the aqueous cleavage of the Si-N bond of Si(OH)2-NH in the ring Si(OH)2NH(SiH2NH)2 (a cluster model of silicon nitride) by HF with H3O⁺, 3 further explicit waters, etchant at 1 mol/L, its parts already together, associative path by ωB97M-V/SMD//B3LYP-D4 (remark: this method missed its lab check) -> electronic energy of the reactant complex relative to the separated reactants -74.2 kJ/mol, electronic energy of the first transition state relative to the separated reactants (Si-F forms) -48.2 kJ/mol, electronic energy of the first intermediate relative to the separated reactants (adduct) -105.5 kJ/mol, electronic energy of the second transition state relative to the separated reactants (H transfer) -96.6 kJ/mol, electronic energy of the second intermediate relative to the separated reactants (adduct) -119.5 kJ/mol, electronic energy of the product complex relative to the separated reactants -161.6 kJ/mol